compound & case & functional & remark & result \\
\hline
N_O in amorphous In-Ga oxide (In:Ga = 1:5) & charge -1, as a nitride ion, with N bonded to Ga at 1.84 Å, Ga at 1.84 Å, In at 2.02 Å & DFT (r2SCAN) & a learned potential made the glass & highest harmonic wavenumber of the defect's atoms, with the host held 851 cm-1; Bader charge of that N -1.57 e \\
interstitial O in a-InGaZnO4 cooled at a rate of 3 K ps⁻¹ & charge -2, as an oxide ion, with O bonded to Ga at 1.87 Å, Zn at 2.00 Å, In at 2.14 Å & DFT (r2SCAN) & a learned potential made the glass & highest harmonic wavenumber of the defect's atoms, with the host held 577 cm-1; Bader charge of that O -1.31 e \\